TaAl (No. 123) by PBEsol → resistivity times mean free path, ρλ (along c) 9.435 10⁻¹⁶ Ω m²
graphite (carbon) (No. 194), -1.2% biaxial strain parallel to (0001) by r2SCAN+rVV10 → energy relative to the unstrained cell 10.68 meV/atom, mean in-plane stress, positive in tension -16.46 GPa